First-principles data

Formula & Symmetry & Theory & Result \\
\hline
monoclinic K$_{2}$PmHoTe$_{4}$ & P2/m & r²SCAN+rVV10 & mean Bader charge (K) 0.79 e; mean Bader charge (Pm) 1.78 e; mean Bader charge (Ho) 1.81 e; mean Bader charge (Te) -1.29 e \\
Sr2CuTiSe5 & Cmc21 & r²SCAN & mean Bader charge (Sr) 1.51 e; mean Bader charge (Cu) 0.43 e; mean Bader charge (Ti) 1.75 e; mean Bader charge (Se) -1.04 e \\
tetragonal Mo$_{2}$Ru$_{5}$SiB$_{2}$ & P4/mbm & r²SCAN & mean Bader charge (Mo) 0.90 e; mean Bader charge (Ru) -0.42 e; mean Bader charge (Si) 0.71 e; mean Bader charge (B) -0.21 e \\
monoclinic C$_{14}$H$_{21}$NO$_{3}$ & P2$_{1}$ & r²SCAN+rVV10 & mean Bader charge (C) 0.21 e; mean Bader charge (H) 0.10 e; mean Bader charge (O) -1.25 e; mean Bader charge (N) -1.21 e \\
monoclinic Y$_{4}$AlTeSe$_{2}$ & P2/m & r²SCAN+rVV10 & mean Bader charge (Y) 1.63 e; mean Bader charge (Al) -1.86 e; mean Bader charge (Te) -1.50 e; mean Bader charge (Se) -1.57 e \\
Cs2LiCaBr5 & Cmc21 & r²SCAN+rVV10 & mean Bader charge (Cs) 0.84 e; mean Bader charge (Li) 0.90 e; mean Bader charge (Ca) 1.57 e; mean Bader charge (Br) -0.83 e \\
CoSnTeO6 & P-31c & r²SCAN+U & mean Bader charge (Co) 1.50 e; mean Bader charge (Sn) 2.57 e; mean Bader charge (Te) 3.40 e; mean Bader charge (O) -1.25 e \\
tetragonal SrNi$_{2}$GeP & I4mm & r²SCAN & mean Bader charge (Sr) 1.39 e; mean Bader charge (Ni) -0.11 e; mean Bader charge (Ge) -0.35 e; mean Bader charge (P) -0.81 e \\